α-Al2O3 (R-3c), Ga on Al's site next to a vacancy of O, charge +1, spin 1/2, about C1 symmetry, nucleus: Al with 5 O at 1.78 to 1.96 Å, 2.88 Å from the atom with the most spin | DD-PBE0 on HSE06 geometries (remark: this charge is never the stable one; the isotropic part lacks core polarization) | isotropic ²⁷Al hyperfine coupling a: 12.4 MHz | axial ²⁷Al hyperfine coupling b (A∥ = a + 2b): 4.02 MHz
Al1 N1, (Mg(Al) + Vac(Al)) complex, charge -1, spin 3/2, about Cs symmetry, nucleus: Al with 4 N at 1.83 to 1.90 Å, 1.83 Å from the atom with the most spin, mean of 2 alike | PBEsol on HSE06 geometries (remark: the isotropic part lacks core polarization) | isotropic ²⁷Al hyperfine coupling a: -7.96 MHz | axial ²⁷Al hyperfine coupling b (A∥ = a + 2b): 0.55 MHz